{"formula": "rhombohedral CsAu3Tl2As2", "sg": "R-3m, #166", "xc": "r²SCAN+rVV10", "magnetic moment per atom [μB per atom]": 0.0}